Simulation summary

Crystal; Space group; Method; Remark; Formation energy from the elements [eV atom⁻¹]
RuPtO4; P21/c; HSE06; doubtful: it includes the strain energy of another functional's geometry; -0.74